Calculated properties

Calculations on Al$_{2}$Fe$_{3}$Si$_{3}$ [P-1] with r²SCAN yield a ΔH$_{f}$ of -0.29 eV atom⁻¹. With r2SCAN+rVV10, we obtain for CrMn$_{3}$Te$_{4}$ [I-42m] a ΔH$_{f}$ of -0.44 eV atom⁻¹. With r2SCANh, we obtain for Cs2TeO3 [P31m] a ΔH$_{f}$ of -1.53 eV atom⁻¹. Calculations on CaBe2Ge2-type Ir$_{2}$GdSi$_{2}$ with r²SCAN yield a ΔH$_{f}$ of -1.12 eV atom⁻¹.